Calculated properties

When tetragonal Ag2CdO4 (I41/amd) is calculated with r²SCAN, the minimum frequency of the Γ-point optical and cell-doubling zone-boundary phonons (r2SCAN) is 21 cm⁻¹.
We ran r²SCAN on rhombohedral Zn3InGaO6 (R3m) and found that its minimum frequency of the Γ-point optical and cell-doubling zone-boundary phonons (r2SCAN) is 30 cm⁻¹.